Simulation summary

rVV10 gives tetragonal carbon disulfide (space group P4₂/mnm) a cell volume per atom of 25.8 Å³/atom. rev-vdW-DF2 gives orthorhombic phosphorus trifluoride (space group Ama2) (+0.75% isotropic strain within the (100) plane) an energy relative to the unstrained structure of -0.310 meV/atom and an average in-plane normal stress (+ tensile, − compressive) of 0.131 GPa.